DFT results

PbGe2F6 [#12] | r2SCAN | calculated smallest direct gap 3.907 eV
Cu4CdCaO6 [#25], biaxially strained by +1.5% in the (100) plane | PET-OMAD-S (machine-learned potential) | lowest optical phonon at the zone centre (negative if imaginary) 70.01 cm⁻¹